DFT results

At the MACE-MPA-0 (machine-learned potential) level, a substitutional Ni impurity at the Cu site (Ni_{Cu}) in LaCu4Ga in F-43m (substitution level 1/16) shows a ΔE_sub of -0.24 eV.